crystal; system; theory; remark; surface-normal component of the infrared intensity per cell [km/mol]
hydroxylated α-cristobalite SiO2(101) (single silanols, 4.9 OH/nm²); "band of the antisymmetric deformation of CH3 bonded to Si (6 modes per cell) at the reacting site before the step O-SiMe3* + Si2Cl6 → O-Si(SiCl3)Cl2* + SiMe3Cl (earlier: SiMe3(NMe2) binds at O-H and loses NMe2 as HNMe2; SiCl3 = trichlorosilyl), 1.6 nm² cell"; DFT (PBEsol); not checked against measurements; 11